DFT results

When YAgAl3 (I-4m2) is calculated with DFT (r2SCAN), the formation energy per atom is -0.38 eV per atom. When SrIn5Sn2 (I4/mmm) is calculated with DFT-PBEsol, the formation energy per atom is -0.16 eV per atom. When Hg5Sn2F12 (P-1) is calculated with r2SCAN+rVV10, the formation energy per atom is -2.04 eV per atom. When NaPdSn (Pnma) is calculated with DFT (r2SCAN), the formation energy per atom is -0.42 eV per atom. When LaNi2H4 (P6/mmm) is calculated with DFT (r2SCAN), the formation energy per atom is -0.28 eV per atom. When PdPtBe (P4/mmm) is calculated with DFT (r2SCAN), the formation energy per atom is -0.53 eV per atom. We ran DFT (r2SCAN) on Ba5Ac2Nb16O40 (P2/m) and found that its formation energy per atom is -3.01 eV per atom. We ran DFT (r2SCAN) on NaRhO2 (P63mc) and found that its formation energy per atom is -1.31 eV per atom. We ran DFT (r2SCAN) on YMnH8 (I-4m2) and found that its formation energy per atom is -0.20 eV per atom. When NaZn4Sb3 (P6_3/mmc) is calculated with DFT (r2SCAN), the formation energy per atom is -0.16 eV per atom. When CsInSiS4 (I222) is calculated with r2SCAN+rVV10, the formation energy per atom is -1.03 eV per atom. When CaSnN2 (R-3m) is calculated with hybrid DFT (HSE06), the formation energy per atom is -0.42 eV per atom.